Calculated properties

[r2SCAN] MgSc3O (Cm): elastic constant (C46) = 3.6 GPa
[r2SCAN] Zr5HfN6 (C2/m): elastic constant (C11) = 464 GPa, elastic constant (C12) = 150 GPa, elastic constant (C13) = 182 GPa, elastic constant (C22) = 467 GPa, elastic constant (C23) = 181 GPa, elastic constant (C33) = 432 GPa
[r²SCAN+U] CrIn2F8 (C2/m) (remark: elastically unstable): elastic constant (C44) = -4.9 GPa, elastic constant (C55) = 57.6 GPa, elastic constant (C66) = 19.1 GPa, elastic constant (C15) = -34.7 GPa, elastic constant (C25) = 10.9 GPa, elastic constant (C35) = -2.4 GPa
[r2SCAN] Ru2Si (I4/mmm): elastic constant (C11) = 489 GPa, elastic constant (C12) = 181 GPa, elastic constant (C13) = 193 GPa, elastic constant (C33) = 479 GPa, elastic constant (C44) = 166 GPa, elastic constant (C66) = 156 GPa
[r2SCAN] Sc3Au4Si2 (C2/m): elastic constant (C44) = 51.2 GPa, elastic constant (C55) = 61.0 GPa, elastic constant (C66) = 50.4 GPa, elastic constant (C15) = -23.3 GPa, elastic constant (C25) = -28.1 GPa, elastic constant (C35) = -25.1 GPa
[r²SCAN+rVV10] Ca2GeSe4 (Ama2): elastic constant (C44) = 20.3 GPa, elastic constant (C55) = 15.6 GPa, elastic constant (C66) = 14.1 GPa
[r²SCAN+rVV10] PdSe2O5 (C2/c): elastic constant (C44) = 23.6 GPa, elastic constant (C55) = 15.3 GPa, elastic constant (C66) = 22.5 GPa, elastic constant (C15) = 5.5 GPa, elastic constant (C25) = -12.9 GPa, elastic constant (C35) = -2.4 GPa
[r2SCAN] Al5IrNiLa (Imm2): elastic constant (C44) = 50.5 GPa, elastic constant (C55) = 57.8 GPa, elastic constant (C66) = 82.9 GPa
[r²SCAN+rVV10] Cs4Ag2SbP (Amm2): elastic constant (C44) = 1.8 GPa, elastic constant (C55) = 15.0 GPa, elastic constant (C66) = 4.3 GPa
[r2SCAN] SrUO8Se2 (P-1): elastic constant (C45) = 3.2 GPa, elastic constant (C46) = 5.8 GPa, elastic constant (C56) = 3.7 GPa
[r2SCAN] TiMg3SrN4 (Cm): elastic constant (C46) = 4.1 GPa
[r²SCAN+rVV10] BiCs3Se3 (P2_13): elastic constant (C11) = 22.1 GPa, elastic constant (C12) = 7.3 GPa, elastic constant (C44) = 5.1 GPa
[r2SCAN] LuSeO3Cl (Pnma): elastic constant (C44) = 24.6 GPa, elastic constant (C55) = 42.7 GPa, elastic constant (C66) = 7.6 GPa
[r2SCAN] NbTi3B4 (Amm2): elastic constant (C44) = 200 GPa, elastic constant (C55) = 200 GPa, elastic constant (C66) = 246 GPa
[r2SCAN] LiClO4·H2O (C2/c): elastic constant (C44) = 14.7 GPa, elastic constant (C55) = 18.9 GPa, elastic constant (C66) = 19.8 GPa, elastic constant (C15) = 1.1 GPa, elastic constant (C25) = -2.0 GPa, elastic constant (C35) = -2.5 GPa
[r2SCAN] Zn3Co2Y4 (P2/m): elastic constant (C44) = 38.9 GPa, elastic constant (C55) = 30.8 GPa, elastic constant (C66) = 26.8 GPa, elastic constant (C15) = 3.1 GPa, elastic constant (C25) = 0.1 GPa, elastic constant (C35) = -8.6 GPa
[r2SCAN] BiCuO2 (P63/mmc): elastic constant (C11) = 141 GPa, elastic constant (C12) = 72.0 GPa, elastic constant (C13) = 96.9 GPa, elastic constant (C33) = 205 GPa, elastic constant (C44) = 8.2 GPa
[r2SCAN] Ba2Ag6In (P-3m1): elastic constant (C11) = 62.1 GPa, elastic constant (C12) = 39.9 GPa, elastic constant (C13) = 43.9 GPa, elastic constant (C33) = 72.3 GPa, elastic constant (C44) = 23.0 GPa, elastic constant (C14) = 6.9 GPa
[r2SCAN] ordered Cs0.5Na1.5U2MoO10 (P-1): elastic constant (C24) = 0.5 GPa, elastic constant (C25) = 2.6 GPa, elastic constant (C26) = 16.8 GPa, elastic constant (C34) = -5.1 GPa, elastic constant (C35) = 7.3 GPa, elastic constant (C36) = 13.5 GPa
[r2SCAN] Nb5Si3 (I4/mcm): elastic constant (C11) = 401 GPa, elastic constant (C12) = 102 GPa, elastic constant (C13) = 122 GPa, elastic constant (C33) = 352 GPa, elastic constant (C44) = 139 GPa, elastic constant (C66) = 126 GPa
[r2SCAN] Au4MnZr (P4/mmm): elastic constant (C11) = 161 GPa, elastic constant (C12) = 138 GPa, elastic constant (C13) = 120 GPa, elastic constant (C33) = 218 GPa, elastic constant (C44) = 49.9 GPa, elastic constant (C66) = 92.7 GPa
[r2SCAN] HfTa5C6 (C2/m): elastic constant (C11) = 612 GPa, elastic constant (C12) = 165 GPa, elastic constant (C13) = 195 GPa, elastic constant (C22) = 616 GPa, elastic constant (C23) = 194 GPa, elastic constant (C33) = 584 GPa
[r2SCAN] Sr3BiO6 (R-3): elastic constant (C11) = 125 GPa, elastic constant (C12) = 65.8 GPa, elastic constant (C13) = 67.3 GPa, elastic constant (C33) = 107 GPa, elastic constant (C44) = 23.5 GPa, elastic constant (C14) = 1.2 GPa
[r2SCAN] CoLa2Si3 (P6/mmm): elastic constant (C11) = 200 GPa, elastic constant (C12) = 45.9 GPa, elastic constant (C13) = 36.6 GPa, elastic constant (C33) = 142 GPa, elastic constant (C44) = 60.9 GPa
[r²SCAN+U] NaVO(PO4) (P21/c): elastic constant (C44) = 47.1 GPa, elastic constant (C55) = 74.4 GPa, elastic constant (C66) = 63.0 GPa, elastic constant (C15) = 26.6 GPa, elastic constant (C25) = 7.5 GPa, elastic constant (C35) = 11.2 GPa
[r2SCAN] Hf2MgO5 (Cmcm): elastic constant (C11) = 299 GPa, elastic constant (C12) = 135 GPa, elastic constant (C13) = 84.9 GPa, elastic constant (C22) = 284 GPa, elastic constant (C23) = 86.6 GPa, elastic constant (C33) = 260 GPa
[r2SCAN] NiTi2P2 (P6_3/mmc): elastic constant (C11) = 308 GPa, elastic constant (C12) = 154 GPa, elastic constant (C13) = 109 GPa, elastic constant (C33) = 192 GPa, elastic constant (C44) = 98.8 GPa
[r2SCAN] Ni4Ca2Ge3Sb (P-4m2): elastic constant (C11) = 162 GPa, elastic constant (C12) = 53.9 GPa, elastic constant (C13) = 84.7 GPa, elastic constant (C33) = 151 GPa, elastic constant (C44) = 41.5 GPa, elastic constant (C66) = 33.4 GPa
[r2SCAN] AgAu6Zn2 (C2/m): elastic constant (C11) = 178 GPa, elastic constant (C12) = 115 GPa, elastic constant (C13) = 117 GPa, elastic constant (C22) = 153 GPa, elastic constant (C23) = 127 GPa, elastic constant (C33) = 170 GPa
[r²SCAN+rVV10] lithium formate monohydrate (CH3LiO3): elastic constant (C11) = 50.2 GPa, elastic constant (C12) = 13.0 GPa, elastic constant (C13) = 34.1 GPa, elastic constant (C22) = 25.1 GPa, elastic constant (C23) = 12.5 GPa, elastic constant (C33) = 53.2 GPa
[r2SCAN] Al2CO (R-3m): elastic constant (C11) = 406 GPa, elastic constant (C12) = 126 GPa, elastic constant (C13) = 84.1 GPa, elastic constant (C33) = 432 GPa, elastic constant (C44) = 117 GPa, elastic constant (C14) = 3.1 GPa
[r2SCAN] BaYZn2Ge2 (P63/mmc): elastic constant (C11) = 144 GPa, elastic constant (C12) = 36.8 GPa, elastic constant (C13) = 28.8 GPa, elastic constant (C33) = 97.3 GPa, elastic constant (C44) = 39.5 GPa